| formula | space group | case | method | result |
|---|---|---|---|---|
| RuSi0.5Al0.5 | Pm-3m | random alloy | DFT-r2SCAN | mixing energy -80.2 meV/atom; interaction parameter -0.642 eV per shared site; density 8.41 g/cm³; volume above Vegard's law -0.8 % |
| Fe0.75Mn0.25B4 | Pnnm | substitutionally disordered alloy | DFT-r2SCAN | mixing energy 3.1 meV/atom; interaction parameter 0.084 eV per shared site; net spin moment 0.04 μB/atom; density 4.60 g/cm³; volume above Vegard's law 0.1 % |